{"formula": "AlGa5As6", "sg": "P-4m2, no. 115", "case": "at 6 GPa", "xc": "PBEsol", "cell volume per atom [Å3/atom]": 21.1}